DFT results

Calculations on a (10-10) slab of La-Pd-Cd compound LaPdCd (P-62m) (d_slab = 19.8 Å) with PBEsol yield a density of states within about 0.2 eV of the Fermi level of 0.736 states/eV per atom.

With r²SCAN, we obtain for silver indium gallium telluride (AgInGa4Te8) (C2) a lattice constant a of 8.736 Å, a lattice constant b of 11.89 Å, a lattice constant c of 8.742 Å and a β of the conventional cell of 90.26 °.

Calculations on the (110) surface of TiV2Ir (Ama2) (9.8 Å film) with r²SCAN yield a mean distance to the nearest neighbour of 2.433 Å, a distance between the film's outermost nuclei of 8.898 Å and a shortest distance between two atoms of 2.298 Å.

Calculations on a (101) slab of Ir-Ni-Zn compound IrNi5Zn4 (P4/mmm) (d_slab = 5.2 Å) with PBEsol (remark: doubtful: the cells may differ in a second way, such as a distortion that only some of them made, so their differences needn't come from the stated change) yield a surface energy of 2.17 J/m2.